DFT results

* hexagonal GeNi6Zn2 [P-62m]: r2SCAN average volume of nickel atoms by Bader partitioning 11.4 Å^3, average volume of zinc atoms by Bader partitioning 11.0 Å^3, average volume of germanium atoms by Bader partitioning 12.0 Å^3
* monoclinic BaMnSe2 [P21/c]: r2SCAN mean local plus induced spin moment per Mn atom 4.86 Bohr magnetons
* trigonal Cl6CsGeY [P312]: r2SCAN+rVV10 nearest-neighbour Y–Cl distance 2.64 Å, nearest-neighbour Ge–Cl distance 2.66 Å, nearest-neighbour Cs–Cl distance 3.43 Å
* monoclinic C2N4OY2 [C2/c]: r2SCAN nearest-neighbour C–N distance 1.22 Å, nearest-neighbour Y–O distance 2.28 Å
* La2ZnGe2 [C2/m]: r2SCAN formation energy from the elements -0.83 eV per atom
* CsRb2Ag2Cl7 [I4/mmm]: r2SCAN+rVV10 principal component of the electric field gradient at the cesium site 0.42 ×10²¹ V/m², Cs quadrupolar asymmetry parameter η_Q 0.00, magnitude of the Cs quadrupole coupling constant 0.035 MHz, highest-frequency Cs NQR line 0.008 MHz, principal component of the electric field gradient at the rubidium site -1.16 ×10²¹ V/m², Rb quadrupolar asymmetry parameter η_Q 0.00
* SrLa2Pt2 [P4/mbm]: r2SCAN 5d-projected electron count per La site in the occupied bands 2.2, barycentre of the filled part of the La 5d band referenced to the Fermi energy -2.32 eV, 4f-projected electron count per La site in the occupied bands 0.2, barycentre of the filled part of the La 4f band referenced to the Fermi energy -2.24 eV, 5d-projected electron count per Pt site in the occupied bands 9.1, barycentre of the filled part of the Pt 5d band referenced to the Fermi energy -3.27 eV
* triclinic F2MgMnO8P2V [P1]: r2SCAN+U principal component of the electric field gradient at the magnesium site -1.54 ×10²¹ V/m², Mg quadrupolar asymmetry parameter η_Q 0.53, magnitude of the Mg quadrupole coupling constant 7.40 MHz, highest-frequency Mg NQR line 2.11 MHz, principal component of the electric field gradient at the manganese site 2.78 ×10²¹ V/m², Mn quadrupolar asymmetry parameter η_Q 0.96
* CaYPt2 [Amm2]: r2SCAN DOS at the Fermi level 0.42 per eV per atom
* orthorhombic Al4IrPd2 [Cmmm]: r2SCAN (remark: metallic, and in good metals electrons carry most of the heat) electronic contribution to the thermal conductivity at room temperature (Wiedemann–Franz law) 66 W m-1 K-1, ratio of bulk to shear moduli (K/G) 2.04, longitudinal sound velocity v_L 5.83 km/s, shear-wave speed c_s 3.17 km/s, average acoustic velocity 3.54 km/s, Debye temperature 425 K, theoretical minimum κ_L 1.1 W m-1 K-1
* trigonal Ca2Ge2K2O7 [P-31m]: r2SCAN magnitude of the Ca quadrupole coupling constant 0.555 MHz, highest-frequency Ca NQR line 0.119 MHz, principal component of the electric field gradient at the germanium site 10.1 ×10²¹ V/m², Ge quadrupolar asymmetry parameter η_Q 0.00, magnitude of the Ge quadrupole coupling constant 47.8 MHz, highest-frequency Ge NQR line 7.96 MHz
* triclinic Fe4MgO16P4 [P1]: r2SCAN+U distance to the convex hull 75 meV/atom, crystal density 3.08 g/cm³
* tetragonal Ge2LaSn [P4/mmm]: r2SCAN modulus of rigidity 35.4 GPa, E 90.4 GPa, ν 0.28, crystal density 7.03 g/cm³, bulk modulus (K) 67.3 GPa, universal anisotropy index A^U 0.31
* tetragonal Rh2SbSnSr [P4/nmm]: r2SCAN plasma energy ħω_p 3.89 eV, v_F,rms 5.07 ×10⁵ m/s, ρ_0 × λ 17.8 ×10⁻¹⁶ Ω m², minimum plasma frequency 2.74 eV, Drude plasma energy (maximum over directions) 4.35 eV, resistivity × MFP along the best axis 14.3 ×10⁻¹⁶ Ω m²
* monoclinic As3GeS2Y6 [C2/m]: r2SCAN average partial charge on yttrium by Bader partitioning 1.80 e, average partial charge on germanium by Bader partitioning -2.04 e, average partial charge on arsenic by Bader partitioning -1.88 e, average partial charge on sulfur by Bader partitioning -1.56 e
* hexagonal PbYbZn [P63mc]: r2SCAN DOS at the Fermi level 0.25 per eV per atom